DFT results

## gaseous SiH2MeCl, name: chloro(methyl)silane
PBE0-D3(BJ)//ωB97X-D3(BJ) results
remark: this method's mean absolute error is over its lab check's limit; the ion is at best metastable
adiabatic electron affinity (EA_a): -0.46 eV

## gaseous SeCl, name: selenium monochloride
CCSD(T)//ωB97X-D3(BJ) results
adiabatic electron affinity (EA_a): 2.44 eV

## gaseous Cu(acac)(N2), name: (acetylacetonato)(dinitrogen)copper
PBE0-D3(BJ)//ωB97X-D3(BJ) results
remark: not checked against measurements; the ion is at best metastable
adiabatic electron affinity (EA_a): -0.09 eV
first VDE of the corresponding monoanion: 0.53 eV

## gaseous Zr(vinyl)(OMe)3, name: trimethoxo(vinyl)zirconium
ωB97M-V//ωB97X-D3(BJ) results
remark: not checked against measurements; the ion is at best metastable
adiabatic electron affinity (EA_a): -0.31 eV
first VDE of the corresponding monoanion: 0.69 eV

## gaseous CH2ClI, name: chloroiodomethane
B2GP-PLYP-D3(BJ)//ωB97X-D3(BJ) results
remark: not checked against measurements
adiabatic electron affinity EA_ad (anion fragments into a weakly bound complex): 1.16 eV
negative-ion vertical detachment energy (ion made up of loosely held fragments): 3.19 eV

## gaseous MeCp, name: methylcyclopentadienyl radical
B2GP-PLYP-D3(BJ)//ωB97X-D3(BJ) results
adiabatic electron affinity (EA_a): 1.65 eV

## gaseous C4H3N2 (SMILES [c]1ccnnc1)
ωB97M-V//ωB97X-D3(BJ) results
remark: not checked against measurements
adiabatic electron affinity (EA_a): 1.92 eV

## gaseous Mo(O)H, name: hydridooxomolybdenum
r2SCAN-D4//ωB97X-D3(BJ) results
remark: not checked against measurements; a ground state's spin is unsure
adiabatic electron affinity (EA_a): 1.28 eV
first VDE of the corresponding monoanion: 1.32 eV